Simulation summary

| Formula | Symmetry | Method | Remark | net spin moment [μB/atom] |
|---|---|---|---|---|
| Li3AlF6 | Pna21 | r²SCAN | - | 0.0 |
| MnCu4In | P63mc | r²SCAN | - | 0.7 |
| GeSb₂Te₄ | R3m, rhombohedral | r2SCAN+D4 | - | 0.0 |
| CaBaNI | R3̄m, rhombohedral | r2SCAN+rVV10 | - | 0.0 |
| InBi₃Se₆ | R3m, rhombohedral | r2SCAN+rVV10 | - | 0.0 |
| MnDySi | Pnma, orthorhombic | r²SCAN | 4f moments left out | 0.0 |
| Zn₃Rh₄As | Im3̄m, cubic | r2SCAN+rVV10 | - | 0.0 |
| SiI₂Cl | C2/m, monoclinic | r²SCAN | - | 0.0 |
| Na₂RbBO₃ | Pmmn, orthorhombic | r²SCAN | - | 0.0 |
| Al₂ZrGe | I4̄m2, tetragonal | r²SCAN | - | 0.0 |
| Ga₄Co₅Mn | P4/mmm, tetragonal | r²SCAN | - | 0.5 |
| Ga₃Fe₇ | C2/m, monoclinic | r²SCAN | - | 1.8 |
| Ga₃Ca₃N₅ | P1̄, triclinic | r²SCAN | - | 0.0 |
| Mg3O(OH)4 | P-3m1 | r2SCAN+rVV10 | - | 0.0 |
| Co₅Mn₂₄ | C2, monoclinic | r²SCAN | - | 0.0 |
| ZrY₄N₅ | I4/m, tetragonal | r²SCAN | - | 0.0 |
| MnCs₂F₅ | P4/mmm, tetragonal | r2SCAN+U | - | 0.0 |
| SnTc₂Ti₃ | P4/mmm, tetragonal | r²SCAN | - | 0.0 |
| Co₂BaGe₂ | I4/mmm, tetragonal | GGA-PBEsol | - | 0.0 |
| ScBiSe₃ | P2₁/m, monoclinic | rev-vdW-DF2 | - | 0.0 |
| Cu2CoTeO6 | I212121 | r2SCAN+U | - | 0.0 |
| Mg₇Sr₆H₂₆ | C2/m, monoclinic | r²SCAN | - | 0.0 |
| In₂SiS₃ | P1̄, triclinic | HSE | - | 0.0 |
| Ba2GaSbS5 | Pnma | r2SCAN+rVV10 | - | 0.0 |